With PBEsol, we obtain for CrB-type CaSi (biaxial ε_∥ = +0.8%, (001) plane) a longest distance from Ca to its first shell of neighbours of 3.850 Å and a strain normal to the (001) plane of -0.354 %.